First-principles data

Task: estimate the hybrid DFT (HSE06) result for Fe substituting for Al (FeAl) in sapphire (Al2O3) (charge 0, spin 5/2, about C3 symmetry, nucleus: Al with 6 O at 1.85 to 1.98 Å, 3.47 Å from the atom with the most spin, mean of 3 alike) (remark: the sign means little, as η is near 1).
Answer: ²⁷Al C_Q 2.27 MHz and EFG asymmetry (V_xx − V_yy)/V_zz 0.96